Simulation summary

With DD-PBE0 on HSE06 geometries, we obtain for a lanthanum substitutional on zirconium (La_Zr) in baddeleyite (zirconium dioxide) (charge +2, spin 3/2, about C1 symmetry, nucleus: Zr with 7 O at 2.01 to 2.35 Å, 6.66 Å from the atom with the most spin) (remark: a lower, rearranged state exists) a quadrupole interaction constant eQV_zz/h for zirconium-91 of -43.6 MHz and a ∫(ρ↑ − ρ↓) dV over the atom's Voronoi cell of -0.014 electrons.